Computed values

According to PBE, the (100) surface of Au2Cu2InSn (I4mm) (8.0 Å film) has a computed band-gap energy of 0.0 eV.
At the r²SCAN+rVV10 level, a (110)-oriented surface of iridium (Ir) (slab thickness = 16.3 Å) shows a computed band-gap energy of 0.0 eV. Measurements on bulk Ir (fcc, Fm-3m) find a band gap of 0 eV (a metal, no gap).